First-principles data

Li6PuO6 (space group R-3m); hybrid DFT (HSE06); theoretical least direct gap: 2.94 eV
CsRb4KSb2 (space group P-6m2); hybrid DFT (HSE06); theoretical least direct gap: 0.75 eV; theoretical band gap with spin-orbit coupling: 0.38 eV; theoretical least direct gap with spin-orbit coupling: 0.66 eV